Calculated properties

Formula, Space group, Case, Theory, Remark, Result
"Hf₀.₅Zr₀.₅O₂ with the monoclinic P21/c structure, Y acceptors on 12.5% of the cation sublattice, O-site vacancies (3.12%) providing charge compensation", -, "epitaxially strained to the (001) plane of the polar phase at +2% biaxial strain, in its own lowest-energy orientation, single Hf₁₄Zr₁₄Y₄O₆₂ SQS", r2SCAN+rVV10, -, average AIM (Bader) charge of Y 2.24 e; average AIM (Bader) charge of Hf 2.71 e; average AIM (Bader) charge of Zr 2.68 e; average AIM (Bader) charge of O -1.36 e
clean Cu(111), -, "trichloro(cyclopentadienyl)hafnium adsorbed on a full inhibitor layer of butanethiol (bound by BuSH → C4H9S* + ½ H2; 6.1 per nm²), less one molecule per cell,, 1.48 nm² slab cell, gas phase at 10 Pa", transition-state theory on r2SCAN+rVV10, not checked against measurements; with estimated vibrations, "log10 of the fractional coverage of physisorbed or chemisorbed intact molecules in equilibrium with the gas at 250 °C, not counting reactions -9.2"
dissociation of adsorbed HCHO into adsorbed CH₂ and O on Ir(211), -, -, harmonic transition-state theory on r2SCAN+rVV10//rev-vdW-DF2, the same calculation in rev-vdW-DF2 missed its lab check on barriers, "log10 of the forward rate coefficient in s⁻¹ at 200 °C 2.7; log10 of the forward rate coefficient in s⁻¹ at 300 °C 4.6; log10 of the forward rate coefficient in s⁻¹ at 400 °C 5.9; log10(k_rev/s⁻¹) at 300 °C, per site at unit coverages -2.5; log10 of the probability of reaction per surface impingement from the gas at 300 °C 0.0"
electron-induced dipolar dissociation of gaseous BHBr into Br⁻ and BH⁺, -, -, B2GP-PLYP-D3(BJ)//ωB97X-D3(BJ), not checked against measurements, 0 K thermochemical limit for the reaction 9.99 eV
Co(CO) adsorbed on Si-terminated CoSi2(111) precovered with 16.1 Si per nm², -, 1.12 nm² cell, rev-vdW-DF2, this method missed its lab check on clean surfaces, "formation energy referenced to solid Co and gas-phase CH₄, H₂O and H₂ 1.21 eV; weakening of adsorption relative to the clean surface (positive if weaker) 0.71 eV"
"near-interface V_O, a-Al₂O₃ on bixbyite In₂O₃(001)", -, "7.3 Å into the bixbyite In2O3 from interface 1, total charge +1, reaction: H in the O vacancy → the vacancy + H on a nearby anion", HSE06 + transition-state theory with a kT/h prefactor, one path at one site in one model; not checked against measurements, "base-10 logarithm of the zero-point-corrected forward rate in s⁻¹ at 125 °C -7.7; base-10 logarithm of the zero-point-corrected forward rate in s⁻¹ at 400 °C 0.9; log10 of the backward rate constant in s⁻¹, including ZPE correction, at 125 °C 5.2; log10 of the backward rate constant in s⁻¹, including ZPE correction, at 400 °C 8.6"
third transition state in the aqueous cleavage of the Si-O bond of Si(OH)F2-OSiH3 (a cluster model of SiO2) by F⁻, -, "6 further explicit waters, etchant at 1 mol/L, associative path; at this point: H transfer", ωB97M-V/SMD//B3LYP-D4, -, WBI of the Si–O bond to the leaving group 0.52; charge of the central Si in Knizia's intrinsic atomic orbital scheme 1.92 e; IAO-derived partial atomic charge on the O being displaced -1.01 e
non-crystalline In–Ga–Zn oxide with [In]:[Ga]:[Zn] = 3:1:2, -, "Ga atom (bonded to 4 O at 1.80 to 1.87 Å), quenched structure 3, no defects", HSE06 on r2SCAN geometries, such values missed their lab check; a learned potential made the glass, ⁷¹Ga C_Q 10.2 MHz
amorphous InGaZnO₄ cooled from the melt at 270 K/ps, -, "Zn atom (neighbours O at 1.91, 1.93 and 2.09 Å; H at 1.72 Å; nearest metal In at 3.16 Å; 1.72 Å from the defect) at an O vacancy holding one H (charge +1; as H on metal; the missing O was bonded to 2 In and 1 Zn; nearest metals Zn at 1.9 Å, In at 2.1 Å, In at 2.3 Å, Ga at 3.2 Å and Ga at 3.3 Å)", HSE06 on r2SCAN geometries, such values missed their lab check; a learned potential made the glass, C_Q(⁶⁷Zn) 18.1 MHz; asymmetry parameter of the nuclear quadrupole interaction 0.60
gas-phase reaction ZnMe(iBu) → ZnMe + iBu, -, -, PBE0-D3(BJ), -, interatomic distance from zinc to the carbon atom of the leaving ligand in the reactant 1.944 Å; summed Wiberg-Mayer bond order to the departing ligand 0.54; relaxed force constant of the breaking bond 213 N/m; Bader charge of the leaving ligand in the reactant -0.39 e; vertical electronic dissociation energy (unrelaxed fragments) 329 kJ mol⁻¹
amorphous In-Ga-Zn oxide (In:Ga:Zn = 2:1:1), -, "In atom (bonded to 6 O; 3.66 Å from the defect) at interstitial H (charge +1; as a hydroxyl; nearest metals Zn at 2.4 Å, Ga at 2.5 Å, In at 2.7 Å, Zn at 2.8 Å and Ga at 3.1 Å)", LAK on r2SCAN geometries, "such values missed their lab check, which had only other elements; a learned potential made the glass", C_Q(¹¹⁵In) 202 MHz
amorphous In-Ga-Zn oxide (In:Ga:Zn = 1:3:6), -, "O atom (bonded to 3 Zn at 1.86 to 1.92 Å) (the higher in coupling of 2 such), defect-free, quenched sample 1", LAK on r2SCAN geometries, such values missed their lab check; a learned potential made the glass, C_Q (e²qQ/h) of ¹⁷O 4.14 MHz
amorphous In-Ga-Zn oxide (In:Ga:Zn = 5:1:6), -, "Zn atom (bonded to 4 O; 3.44 Å from the defect) at an O vacancy holding one H (charge -1; as H on metal; the missing O was bonded to 1 In, 1 Ga and 2 Zn; nearest metals Zn at 2.0 Å, In at 2.1 Å, Zn at 2.3 Å, Ga at 2.4 Å and Zn at 2.9 Å)", DFT (r2SCAN), "such values missed their lab check; a learned potential made the glass; it may ionize in a larger cell; metals trap two of the electrons, and in HSE06 such forms are almost never as stable as charge +1; the sign means little, as η is near 1", C_Q(⁶⁷Zn) -25.1 MHz; asymmetry parameter of the nuclear quadrupole interaction 1
gas-phase conversion of ZnCl₂ to ZnClI via protonolysis by HI with release of HCl, -, -, ωB97M-V//ωB97X-D3(BJ), -, Eckart tunneling correction factor for the highest transition state at 100 °C 1.3; Eckart tunneling correction factor for the highest transition state at 200 °C 1.2; Eckart tunneling correction factor for the highest transition state at 300 °C 1.1; Eckart tunneling correction factor for the highest transition state at 400 °C 1.1
Co(acac)2 on Co(0001), -, acac: acetylacetonate, optB88-vdW//rev-vdW-DF2, the same calculation in rev-vdW-DF2 missed its lab check, "adsorption energy (negative values indicate binding) -2.51 eV; formation energy referenced to solid Co and gas-phase CH₄, H₂O and H₂ 8.44 eV"
polar orthorhombic ZrO₂ (space group Pca2_1) with 6.25% of the cations replaced by In and 6.25% by Nb, -, "unstressed, one Zr₂₈In₂Nb₂O₆₄ special quasi-random structure, single-domain, long axis labelled 1, positive 3 along the polarization relative to the fluorite parent phase", DFT (r2SCAN), not checked against measurements, C44 83 GPa; C55 77 GPa; C66 115 GPa
AlCl₃ adsorbed on the clean m-ZrO₂(001) surface, -, "undissociated, 0.93 molecules/nm²", HSE06-D3//r2SCAN+rVV10, "not checked against measurements; counts from the monomer, though the vapour can be largely dimers; the surface is metastable, as it has a lower form; at best metastable, as a reacted form is lower in r2SCAN+rVV10", E_ads (negative for stable adsorption) -3.91 eV
"initially bare bixbyite In2O3(111), after adsorbing 5.1 HBr per nm²", -, 1.78 nm² cell, r2SCAN+rVV10, "a rebuilt layer, which a real surface needn't reach; from a provisional projection", "initial-state average ICOHP of the back bonds to O left unbroken, for surface In that gains 1 added Br neighbors -3.83 eV; post-modification mean ICOHP of surviving back bonds to O at surface In bonded to 1 added Br -3.47 eV"
gas-phase abstraction Ir(MeCp)(chd) + H → Ir(cyclo[CH2CHCHCHCHCH])(MeCp) + H2, -, "chd: 1,3-cyclohexadiene", ωB97M-V//ωB97X-D3(BJ), this method missed its lab check on activation energies, activation enthalpy ΔH‡ at 298 K for the doublet pathway from isolated reactants 15.6 kJ mol⁻¹
"Si (001) (2×1 phase, H-capped elsewhere)", -, "band of the Ge-Si stretch of SiH3 bonded to Ge (mixed with the motion of the slab's own bonds; one mode per cell) at the reacting site after the step SiH3Cl(g) → SiH3* + Cl* (at the two atoms of one dimer (bare Ge and bare Ge)), supercell cross-section 2.4 nm²", DFT (PBEsol), the product may have lower forms, mean internuclear distance r of the bonds taking part in the stretch 2.381 Å
Si-terminated TaSi₂(10-12) with an adlayer of Br atoms, -, cell cross-section 1.53 nm^2, rev-vdW-DF2, "not checked against measurements; the surface itself rearranges; at best metastable in rev-vdW-DF2; may be far too high, as forms that rebuild the surface were set aside", "mean formation energy per adsorbate at 11.8 per nm², against Br₂(g) -1.06 eV"
"bare Ge(100), with buckled dimers (p(2×2))", -, "reaction HfCl4 → HfCl3* + Cl* (dissociative adsorption), periodic surface cell, 1.28 nm²", rev-vdW-DF2//r2SCAN+rVV10, not checked against measurements, "adsorption energy of the reactant before it reacts (negative values mean binding) -0.83 eV; product energy referenced to the separated reactants -0.66 eV; reaction energy relative to the separated reactants, product at the best site found -0.68 eV"
TiI₄(ad) + Al(N(CH₃)₂)3(ad) → TiI₃(ad) + Al(N(CH₃)₂)3I(ad) on Al₃Ti(110) (Al-terminated), -, -, harmonic transition-state theory on optB88-vdW//rev-vdW-DF2, "the same calculation in rev-vdW-DF2 missed its lab check on barriers; close to its periodic image, so may depend on the cell's size; only an estimate, as no saddle converged", "lg(kf/s⁻¹) at 200 °C, site-normalised, unit coverages 2.2; lg(kf/s⁻¹) at 300 °C, site-normalised, unit coverages 4.1; lg(kf/s⁻¹) at 400 °C, site-normalised, unit coverages 5.4; log10(k_rev/s⁻¹) at 300 °C, per site at unit coverages 7.5"
one Cu atom on free-standing graphene with a divacancy, -, -, RPBE on r2SCAN+rVV10 geometries, the same calculation in r2SCAN+rVV10 missed its lab check, "binding energy at the most stable site, relative to the free atom (positive = bound) 3.81 eV; energy relative to an adatom on the pristine sheet at its deepest site -3.91 eV"
alpha-AlF3, R-3c, interstitial Ru, DD-RSH-CAM, a lower state may be missing; less sure for a partly filled d or f shell; the host's gap may be too wide; this method missed its lab check, (+/2+) CTL above the VBM 6.83 eV; (+/2+) CTL below the CBM 8.69 eV; (−/+) CTL above the VBM 12.43 eV; (−/+) CTL below the CBM 3.09 eV; (2−/−) CTL above the VBM 13.43 eV; (2−/−) CTL below the CBM 2.08 eV
bare α-Al2O3(0001), -, "etch step PF3(g) → F (on 1 Al) + PF2 (on 1 Al and 1 O) (PF3 breaking its P-F bond), 1.37 nm² cell", rev-vdW-DF2//r2SCAN+rVV10, not checked against measurements, ΔE_ads prior to reaction (< 0 when bound) -0.73 eV; relative energy of the product (separated reactants = 0) -1.97 eV
non-crystalline In–Ga–Zn oxide with [In]:[Ga]:[Zn] = 2:2:1, -, "O atom (of a hydroxyl; neighbours Zn at 2.04 Å (which has 5 O), In at 2.23 Å (6 O), In at 2.38 Å (7 O); H at 0.970 Å; 0.97 Å from the defect) at interstitial H (charge +1; as a hydroxyl; nearest metals In at 2.5 Å, In at 2.7 Å, In at 2.7 Å, In at 2.7 Å and Zn at 2.7 Å)", HSE06 ΔSCF on r2SCAN geometries, "a learned potential made the glass; includes a lasting rearrangement of the glass; without the cell's charged background, about 0.2 eV higher per unit of positive charge", XPS chemical shift ΔEb of the O 1s level relative to its mean in the defect-free film 1.05 eV
GaAl₇N₈, "Cm, monoclinic", "Ti substitutional on Al, ordered alloy, Wyckoff position 4b, coordinated by 4 N at an average distance of 1.89 Å", r2SCAN with HSE06 band edges, such peaks were too low in GaN; this method missed its lab check on levels, emission peak energy for radiative hole capture in charge state 0 3.05 eV
amorphous In-Ga-Zn oxide (In:Ga:Zn = 1:1:2), -, "O atom (neighbours Zn at 1.90 Å (which has 3 O), Zn at 1.98 Å (4 O), Zn at 2.00 Å (4 O), In at 2.24 Å (6 O); 2.55 Å from the defect) at an O vacancy (charge +2; the missing O was bonded to 2 In and 2 Zn; nearest metals Zn at 2.1 Å, In at 2.1 Å, In at 2.5 Å, Zn at 2.7 Å and Zn at 3.3 Å), 1 eV broadening, energy scale calibrated to ZnO's measured peak", LAK with a full core hole on r2SCAN geometries, not checked against measurements; a learned potential made the glass, "σ_peak (O K-edge absorption, 1st of 3 peaks) 0.91 Mb; absolute height of the 2nd of 3 peaks in the oxygen K-edge absorption spectrum 0.71 Mb; absolute height of the 3rd of 3 oxygen K-edge absorption peaks 0.48 Mb"
copper interstitial in amorphous SiO₂, -, "q = 0, average of the lowest-energy sites of the cells", DFT (r2SCAN), not checked against measurements; a learned potential made the glass, dissolution energy relative to bulk Cu 3.45 eV; E_sol (ref. free Cu atom) -0.45 eV
Au_6/1T-HfS₂ (monolayer), -, most stable three-dimensional or standing geometry, r2SCAN+rVV10, -, "shortest intracluster Au–Au distance 2.60 Å; nearest-neighbour distance to surface S 2.37 Å; net atomic charge summed over the cluster, Bader method 0.04 e; Hirshfeld-partitioned net spin moment on the supported cluster 0.0 μ_B; E_adh (vs. isolated cluster at its as-adsorbed geometry, positive if bound) 2.24 eV"
clean Ru(0001), -, "O atom (bonded to Mo, and to Ru of the surface; one of 2 alike) of intact adsorbed MoO2Cl2, adsorption density 0.99 nm⁻²", PBEsol ΔSCF on r2SCAN+rVV10 geometries, "its lab check passed, but had no case like this; partly dissociated, with a bond stretched by over 18%; at best metastable, as a reacted form is lower", "EB(O 1s) (EF = 0, calibrated to one experimental line) 530.04 eV"